Computed values

Formula & Symmetry & Theory & Bulk modulus [GPa] \\
\hline
Er$_{2}$Fe$_{2}$Si$_{2}$C & C2/m & DFT (r2SCAN) & 113 \\
Ni3Zn2Sn2 & R3m & DFT (r2SCAN) & 131 \\